Calculated properties

* CsKH2 [R-3m]: r2SCAN+rVV10 ΔH_f -0.29 eV/atom
* CaF₆Hf [P3̄1c]: r2SCAN ΔH_f -4.13 eV/atom
* Co₄H [Ibam]: r2SCAN ΔH_f 0.13 eV/atom
* Ni₃Os₃W₂ [Pm]: PBE ΔH_f -0.06 eV/atom
* Ga₄Hf₃O₁₂ [R3]: r2SCAN ΔH_f -2.78 eV/atom
* Co₂IrPd₂ [Immm]: r2SCAN ΔH_f 0.06 eV/atom
* rubidium tetrafluoroferrate(III) [C2/c]: r2SCAN+U ΔH_f -2.83 eV/atom
* Dy₂MgRh [Fm3̄m]: r2SCAN ΔH_f -0.43 eV/atom
* O₈Pt₃Zn₂ [R3̄m]: PBE ΔH_f -0.70 eV/atom
* CsFeO₄Tl₄ [I4̄]: PBE ΔH_f -0.85 eV/atom
* silicon triboride [P2/m]: r2SCAN ΔH_f -0.04 eV/atom
* In₃Sc₅ [P6₃/mcm]: PBE ΔH_f -0.36 eV/atom